| Crystal | Symmetry | Functional | Result |
|---|---|---|---|
| fergusonite NbO4Y | - | DFT (r2SCAN) | energy of formation -3.53 eV per atom |
| SiSe | Cmc21 | r2SCAN+D4 | mean electron mass 0.40 electron masses |